DFT results

At the hybrid DFT (HSE06) level, cubic CuTaTiW [F4̄3m] shows a single-crystal elastic constant C44 of 73.71 GPa, a Poisson's ratio (Hill) of 0.357, a longitudinal sound speed in the polycrystalline material of 4.694 km/s, a transverse sound velocity v_t of the polycrystalline aggregate of 2.215 km/s and a Debye temperature (elastic) of 296.8 K.
At the hybrid DFT (HSE06) level, tetragonal O₄ScSr₂ [I4/mmm] shows a single-crystal elastic constant C44 of 39.75 GPa, a Poisson's ratio (Hill) of 0.291, a longitudinal sound speed in the polycrystalline material of 6.343 km/s, a transverse sound velocity v_t of the polycrystalline aggregate of 3.445 km/s and a Debye temperature (elastic) of 463.7 K.
According to PET-OMat-S (machine-learned potential), tetragonal NiP₂Y [I4̄m2] has a single-crystal elastic constant C44 of 91.93 GPa, a Poisson's ratio (Hill) of 0.230, a longitudinal sound speed in the polycrystalline material of 6.573 km/s, a transverse sound velocity v_t of the polycrystalline aggregate of 3.895 km/s and a Debye temperature (elastic) of 502.5 K.
According to GFN1-xTB (tight binding), rhombohedral Al₂As₃Ga [R3] has a single-crystal elastic constant C44 of 23.53 GPa, a Poisson's ratio (Hill) of 0.301, an empirically predicted hardness H_V of 4.392 GPa, a longitudinal sound speed in the polycrystalline material of 4.870 km/s, a transverse sound velocity v_t of the polycrystalline aggregate of 2.600 km/s and a Debye temperature (elastic) of 306.7 K.
According to DFT (PBEsol), rhombohedral ordered Hg₀.₄Cd₀.₆S₀.₈Se₀.₂ [R3m] has a single-crystal elastic constant C44 of 14.07 GPa, a Poisson's ratio (Hill) of 0.374, a longitudinal sound speed in the polycrystalline material of 3.617 km/s, a transverse sound velocity v_t of the polycrystalline aggregate of 1.624 km/s and a Debye temperature (elastic) of 185.0 K.
According to SevenNet-l3i5 (machine-learned potential), tetragonal Co₂NbRh [P4/mmm] has a single-crystal elastic constant C44 of 79.55 GPa, a Poisson's ratio (Hill) of 0.378, a longitudinal sound speed in the polycrystalline material of 5.323 km/s, a transverse sound velocity v_t of the polycrystalline aggregate of 2.361 km/s and a Debye temperature (elastic) of 336.1 K.
At the GAM level, tetragonal CuNa₂O₂Rb [I4/mmm] (remark: doubtful: it relaxed to a cell whose proportions differ from the given one's by over 8%) shows a single-crystal elastic constant C44 of 0.26 GPa.
At the PET-OMAD-S (machine-learned potential) level, hexagonal NbTi₅ [P6̄2m] (remark: doubtful: the cell is unstable against strain in DFT) shows a single-crystal elastic constant C44 of 35.80 GPa, a Poisson's ratio (Hill) of 0.333, a longitudinal sound speed in the polycrystalline material of 5.670 km/s, a transverse sound velocity v_t of the polycrystalline aggregate of 2.840 km/s and a Debye temperature (elastic) of 369.6 K.
At the MACE-MPA-0 (machine-learned potential) level, trigonal Ag₂GaO₄Sb [P3̄m1] shows a single-crystal elastic constant C44 of 15.98 GPa, a Poisson's ratio (Hill) of 0.385, a longitudinal sound speed in the polycrystalline material of 4.503 km/s, a transverse sound velocity v_t of the polycrystalline aggregate of 1.949 km/s and a Debye temperature (elastic) of 267.1 K.
At the SevenNet-0 (machine-learned potential) level, tetragonal Al₇PSb₆ [I4̄m2] shows a single-crystal elastic constant C44 of 22.74 GPa, a Poisson's ratio (Hill) of 0.337, an empirically predicted hardness H_V of 2.998 GPa, a longitudinal sound speed in the polycrystalline material of 4.521 km/s, a transverse sound velocity v_t of the polycrystalline aggregate of 2.244 km/s and a Debye temperature (elastic) of 245.2 K.
According to PET-OMat-S (machine-learned potential), rhombohedral Au₃PbSr₂ [R3̄m] has a single-crystal elastic constant C44 of 13.43 GPa, a Poisson's ratio (Hill) of 0.401, a longitudinal sound speed in the polycrystalline material of 2.488 km/s, a transverse sound velocity v_t of the polycrystalline aggregate of 1.010 km/s and a Debye temperature (elastic) of 115.1 K.
According to PET-MAD-S 1.6 (machine-learned potential), tetragonal K₂MgP₂Sr [P4̄m2] has a single-crystal elastic constant C44 of 9.27 GPa, a Poisson's ratio (Hill) of 0.278, a longitudinal sound speed in the polycrystalline material of 4.491 km/s, a transverse sound velocity v_t of the polycrystalline aggregate of 2.489 km/s and a Debye temperature (elastic) of 264.8 K.